Simulation summary

Crystal & Symmetry & Functional & Nearest neighbours (Mo–N) [Å] & Nearest neighbours (Zn–N) [Å] & Nearest neighbours (Mg–N) [Å] \\
\hline
magnesium zinc molybdenum nitride (Mg$_2$ZnMoN$_4$) & I-42m, No. 121 & r2SCAN & 1.86 & 2.06 & 2.07 \\